DFT results

Formula	Functional	Remark	Substitutional Ca energy relative to the most stable Ca site there [eV]	Excess energy of the Ca_Rh–V_Rh defect complex over the most favorable Ca state there [eV]
lattice diffusion of Ca in Rh	DFT (PBEsol)	the same calculation in r2SCAN missed its lab check	0.00	1.56